1. bare TiN(100) slab, reaction MoO2Cl2 → MoO2Cl* + Cl* at a full inhibitor layer of benzenethiol (bound by PhSH → C6H5S* + ½ H2; 2.8 per nm²), in-plane cell area 1.78 nm², pressure of the gas 10 Pa: transition-state theory on r2SCAN+rVV10 (remark: not checked against measurements; from a constrained structure, not a true saddle; the inhibitors move aside, over an unknown barrier; with estimated vibrations) log kb (base 10, backward reaction, s⁻¹) at 400 °C 11.1, log10 of the site-normalized forward reaction rate in s⁻¹ at 400 °C, treating the reaction as irreversible 4.2
2. pristine W(110), reaction HfCp2Me2 → Hf(C5H5)2Me* + Me* (HfCp2Me2 = bis(cyclopentadienyl)dimethylhafnium) at a full inhibitor layer of 3-hexyne (bound by hexyne → C6H9* + ½ H2; 3.4 per nm²), in-plane cell area 1.48 nm², pressure of the gas 10 Pa: transition-state theory on r2SCAN+rVV10 (remark: not checked against measurements; a product has no bond to the surface, and might desorb; with estimated vibrations) log kb (base 10, backward reaction, s⁻¹) at 250 °C -2.2
3. amorphous Si3N4 with 4.3 NH2 and 4.3 NH per nm², carrying the product of N-H* + Mo(NtBu)2(NMe2)2 → N-Mo(NtBu)2(NMe2)* + HNMe2, reaction Mo(NtBu)2(NMe2)* + H2 → MoH(NtBu)2* + HNMe2, in-plane cell area 2.33 nm², pressure of the gas 10 Pa: transition-state theory on rev-vdW-DF2//r2SCAN+rVV10 (remark: not checked against measurements; its edge-sharing tetrahedra may be unusually reactive; one patch of a glass that a learned potential made; the reference surface relaxed to a lower form; the slab has a lower form) log kb (base 10, backward reaction, s⁻¹) at 250 °C 5.8, log10 of the reactive sticking coefficient at 250 °C -16.2
4. a-HfO₂ (6.7 OH/nm²), reaction O-H* + Hf(OtBu)4 → O-Hf(OtBu)3* + tBuOH (Hf(OtBu)4 = tetrakis(tert-butoxo)hafnium) at a full inhibitor layer of bis(dimethylamino)dimethylsilane (bound by SiMe2(NMe2)2 + H* → SiC4H12N* + C2H7N; 1.7 per nm²), less one molecule per cell,, in-plane cell area 1.19 nm², pressure of the gas 10 Pa: transition-state theory on rev-vdW-DF2//r2SCAN+rVV10 (remark: not checked against measurements; one patch of a glass that a learned potential made; with estimated vibrations) log kb (base 10, backward reaction, s⁻¹) at 250 °C 11.0, log10 of the reactive sticking coefficient at 250 °C -5.5
5. bare Ru(0001), reaction [C4H10O3P]* + MoCl5 → Cl* + [C4H10O3P]MoCl4* at a full inhibitor layer of butylphosphonic acid (bound by BuPO3H2 → PC4H10O3* + ½ H2; 5.7 per nm²), less one molecule per cell,, 1.57 nm² cell, gas at 10 Pa: transition-state theory on rev-vdW-DF2//r2SCAN+rVV10 (remark: not checked against measurements; each molecule is taken to wait as the bound ion; from a constrained structure, not a true saddle; includes a rearrangement of the surface; other bonds change too; the reference layer relaxed to a lower form; the top may be a constrained point on the way into the layer; with estimated vibrations) log kb (base 10, backward reaction, s⁻¹) at 400 °C -5.0